{"formula": "Na3MnRhO3F2", "sg": "P3m1", "xc": "r2SCAN+U", "energy gain of the lowest magnetic state found (collinear or noncollinear) over the trial's own order [meV per magnetic atom]": 15.3, "energy lowering due to spin noncollinearity with the structure frozen [meV per magnetic atom]": 20.3, "spin-spin angle θij of the nearest noncollinear pair [°]": 120, "stabilisation energy of non-collinear magnetic order with respect to the lowest-energy collinear order [meV per magnetic atom]": 15.3, "energy lowering from the most stable planar or collinear to a non-coplanar spin structure [meV per magnetic atom]": 0.0, "ΔE = E(FM) − E(lowest order, noncollinear included) [meV per magnetic atom]": 170}
{"formula": "FeInO₆Zn₃", "sg": "R3m", "xc": "r2SCAN+U", "energy gain of the lowest magnetic state found (collinear or noncollinear) over the trial's own order [meV per magnetic atom]": 15.9, "energy lowering due to spin noncollinearity with the structure frozen [meV per magnetic atom]": 19.0, "spin-spin angle θij of the nearest noncollinear pair [°]": 120, "stabilisation energy of non-collinear magnetic order with respect to the lowest-energy collinear order [meV per magnetic atom]": 15.9, "energy lowering from the most stable planar or collinear to a non-coplanar spin structure [meV per magnetic atom]": 0.0, "ΔE = E(FM) − E(lowest order, noncollinear included) [meV per magnetic atom]": 226}
{"formula": "InMnNaS₃", "sg": "P2₁", "xc": "DFT-r2SCAN", "energy gain of the lowest magnetic state found (collinear or noncollinear) over the trial's own order [meV per magnetic atom]": 0.0, "energy lowering due to spin noncollinearity with the structure frozen [meV per magnetic atom]": 0.0, "stabilisation energy of non-collinear magnetic order with respect to the lowest-energy collinear order [meV per magnetic atom]": 0.0, "energy lowering from the most stable planar or collinear to a non-coplanar spin structure [meV per magnetic atom]": 0.0, "ΔE = E(FM) − E(lowest order, noncollinear included) [meV per magnetic atom]": 47, "μ₀M (noncollinearity allowed) [T]": 0.00}
{"formula": "MoNaO₆Os", "sg": "P3", "xc": "r2SCAN+U", "energy gain of the lowest magnetic state found (collinear or noncollinear) over the trial's own order [meV per magnetic atom]": 1.8, "energy lowering due to spin noncollinearity with the structure frozen [meV per magnetic atom]": 1.7, "spin-spin angle θij of the nearest noncollinear pair [°]": 120, "stabilisation energy of non-collinear magnetic order with respect to the lowest-energy collinear order [meV per magnetic atom]": 1.4, "energy lowering from the most stable planar or collinear to a non-coplanar spin structure [meV per magnetic atom]": 0.0, "ΔE = E(FM) − E(lowest order, noncollinear included) [meV per magnetic atom]": 21}
{"formula": "FMnNa₂O₃Sc", "sg": "R3m", "xc": "r2SCAN+U", "energy gain of the lowest magnetic state found (collinear or noncollinear) over the trial's own order [meV per magnetic atom]": 15.1, "energy lowering due to spin noncollinearity with the structure frozen [meV per magnetic atom]": 19.6, "spin-spin angle θij of the nearest noncollinear pair [°]": 120, "stabilisation energy of non-collinear magnetic order with respect to the lowest-energy collinear order [meV per magnetic atom]": 15.1, "energy lowering from the most stable planar or collinear to a non-coplanar spin structure [meV per magnetic atom]": 0.0, "ΔE = E(FM) − E(lowest order, noncollinear included) [meV per magnetic atom]": 167}
{"formula": "B₂MoO₆Y", "sg": "R3̄", "xc": "r2SCAN+U", "energy gain of the lowest magnetic state found (collinear or noncollinear) over the trial's own order [meV per magnetic atom]": 0.0, "energy lowering due to spin noncollinearity with the structure frozen [meV per magnetic atom]": 0.0, "stabilisation energy of non-collinear magnetic order with respect to the lowest-energy collinear order [meV per magnetic atom]": 0.0, "energy lowering from the most stable planar or collinear to a non-coplanar spin structure [meV per magnetic atom]": 0.0, "ΔE = E(FM) − E(lowest order, noncollinear included) [meV per magnetic atom]": 1, "μ₀M (noncollinearity allowed) [T]": 0.00}
{"formula": "CrO₆OsSr₂", "sg": "R3̄", "xc": "DFT-r2SCAN", "energy gain of the lowest magnetic state found (collinear or noncollinear) over the trial's own order [meV per magnetic atom]": 0.0, "energy lowering due to spin noncollinearity with the structure frozen [meV per magnetic atom]": 0.0, "stabilisation energy of non-collinear magnetic order with respect to the lowest-energy collinear order [meV per magnetic atom]": 0.0, "energy lowering from the most stable planar or collinear to a non-coplanar spin structure [meV per magnetic atom]": 0.0, "ΔE = E(FM) − E(lowest order, noncollinear included) [meV per magnetic atom]": 270, "μ₀M (noncollinearity allowed) [T]": 0.00}
{"formula": "Mn₃O₆W", "sg": "R3", "xc": "r2SCAN+U", "energy gain of the lowest magnetic state found (collinear or noncollinear) over the trial's own order [meV per magnetic atom]": 0.4, "energy lowering due to spin noncollinearity with the structure frozen [meV per magnetic atom]": 0.0, "spin-spin angle θij of the nearest noncollinear pair [°]": 84, "stabilisation energy of non-collinear magnetic order with respect to the lowest-energy collinear order [meV per magnetic atom]": 0.4, "energy lowering from the most stable planar or collinear to a non-coplanar spin structure [meV per magnetic atom]": 0.0, "ΔE = E(FM) − E(lowest order, noncollinear included) [meV per magnetic atom]": 34}
{"formula": "CrSe₂Tl", "sg": "R3̄m", "xc": "DFT-r2SCAN", "energy gain of the lowest magnetic state found (collinear or noncollinear) over the trial's own order [meV per magnetic atom]": 0.0, "energy lowering due to spin noncollinearity with the structure frozen [meV per magnetic atom]": 0.0, "stabilisation energy of non-collinear magnetic order with respect to the lowest-energy collinear order [meV per magnetic atom]": 0.0, "energy lowering from the most stable planar or collinear to a non-coplanar spin structure [meV per magnetic atom]": 0.0, "ΔE = E(FM) − E(lowest order, noncollinear included) [meV per magnetic atom]": 0.0, "μ₀M (noncollinearity allowed) [T]": 0.37}